According to transition-state theory on r2SCAN+rVV10, MoF6 adsorbed on a full inhibitor layer of aniline (bound by aniline → C6H6N* + ½ H2; 4.5 per nm²), less one molecule per cell, on TiN(100) (clean surface) (1.78 nm² cell, gas at 10 Pa) (remark: not checked against measurements; it binds more strongly between the inhibitors; the adsorbed precursor is ionized, so this holds only at about one per cell; with estimated vibrations) has a log10 of the equilibrium fractional coverage by the intact molecule, ignoring reactions (400 °C) of -0.9.